WC predicts that a slab cut parallel to the (110) plane of MnTa (roughly 13 angstroms thick) has a density of states within about 0.2 eV of the Fermi energy of 0.845 states/eV per atom.
PBEsol predicts that Ta3C2 (R-3m) has a density of states within about 0.2 eV of the Fermi energy of 0.291 states/eV per atom.
HSE06 gives Al5Cu2AgCo2 (010) (Cm) (8.0 Å thick film) a density of states within about 0.2 eV of the Fermi energy of 0.275 states/eV per atom.
r2SCAN+SOC predicts that La5Se4S (I4/mmm) has a density of states within about 0.2 eV of the Fermi energy of 0.576 states/eV per atom.
LDA gives a slab cut parallel to the (100) plane of HfGe2 (about 8 Å thick, with lead in place of the outermost germanium) a density of states within about 0.2 eV of the Fermi energy of 0.591 states/eV per atom.
WC gives a (010) film of LaCo2Zn5 (about 7 Å thick (on the ordered crystal's own axes), with Ga for the outermost Zn) (remark: doubtful) a density of states within about 0.2 eV of the Fermi energy of 0.633 states/eV per atom.
HSE06 gives Cu2NiRu (11-20) (R3m) (7.7 Å thick film) (remark: doubtful: the cells may be in different spin or electronic states, so their differences needn't come from the stated change) a density of states within about 0.2 eV of the Fermi energy of 0.490 states/eV per atom.
r2SCAN predicts that Ni5Ge (100) (Cmmm) (10.6 Å thick film) has a density of states within about 0.2 eV of the Fermi energy of 0.900 states/eV per atom, a near-EF spin polarization of -55.93 % and a maximum local spin moment of 0.614 μB.
HSE06 predicts that the (11-20) surface of Ru5Ni3 (P3m1) (6.6 Å film) has a density of states within about 0.2 eV of the Fermi energy of 0.770 states/eV per atom.
vdW-DF predicts that NiPdCo3Fe5 (110) (P4mm) (7.6 Å thick film) has a density of states within about 0.2 eV of the Fermi energy of 0.828 states/eV per atom and a maximum local spin moment of 2.948 μB.
OFR2 predicts that La5P4Sb (C2/m) has a density of states within about 0.2 eV of the Fermi energy of 0.094 states/eV per atom.
HISS predicts that a slab cut parallel to the (0001) plane of Au3Sb2 (about 8 Å thick, with copper in place of the outermost gold) (remark: doubtful) has a density of states within about 0.2 eV of the Fermi energy of 0.375 states/eV per atom.
EV93 gives PrCoGe3 (I4mm) a density of states within about 0.2 eV of the Fermi energy of 1.147 states/eV per atom, a near-EF spin polarization of 69.12 % and a maximum local spin moment of 1.964 μB.
r2SCAN predicts that ZrScTe (P4/nmm) has a density of states within about 0.2 eV of the Fermi energy of 0.645 states/eV per atom.
N12 predicts that a slab cut parallel to the (10-11) plane of Co5Te6 (about 11 Å thick, with selenium in place of the outermost tellurium) has a density of states within about 0.2 eV of the Fermi energy of 0.846 states/eV per atom.
r2SCAN+rVV10 predicts that AuNiPd2 (11-20) (R-3m) (6.9 Å thick film) has a density of states within about 0.2 eV of the Fermi energy of 0.657 states/eV per atom, a near-EF spin polarization of -41.23 % and a maximum local spin moment of 1.176 μB.
BEEF-vdW gives CoCr3 (001) (Cmcm) (8.0 Å thick film) (remark: doubtful) a density of states within about 0.2 eV of the Fermi energy of 1.249 states/eV per atom, a near-EF spin polarization of 28.38 % and a maximum local spin moment of 1.673 μB.
HSE06 gives ZrSc2O (11-20) (P6_3/mmc) (7.9 Å thick film) a density of states within about 0.2 eV of the Fermi energy of 0.693 states/eV per atom.
HSE06 predicts that Ti2GeN (11-20) (R-3m) (4.5 Å thick film) has a density of states within about 0.2 eV of the Fermi energy of 0.394 states/eV per atom.
LDA predicts that TiHfGe (001) (I4/mmm) (22.1 Å thick film) has a density of states within about 0.2 eV of the Fermi energy of 0.957 states/eV per atom.
HSE06 predicts that Nb2Ta (Cmmm) has a density of states within about 0.2 eV of the Fermi energy of 1.182 states/eV per atom.
HSE06 predicts that the (110) surface of Ni2CuSb (Fm-3m) (8.3 Å film) has a density of states within about 0.2 eV of the Fermi energy of 0.470 states/eV per atom.
HSE06 predicts that 1T-PdSe2 (11-20) (P-3m1) (9.4 Å thick film) has a density of states within about 0.2 eV of the Fermi energy of 0.104 states/eV per atom.
r2SCAN predicts that Pt6MnMg5 (001) (Immm) (12.4 Å thick film) (remark: doubtful) has a density of states within about 0.2 eV of the Fermi energy of 0.309 states/eV per atom and a near-EF spin polarization of 7.11 %.